Hg3As2I2 in C2/m, at 3 GPa by MACE-MPA-0+D3(BJ) (machine-learned potential) (remark: without LO-TO splitting) => highest zone-center phonon frequency 213 cm-1
stannite Cu2HgSiTe4 in I-42m by LDA (remark: without LO-TO splitting) => highest zone-center phonon frequency 353 cm-1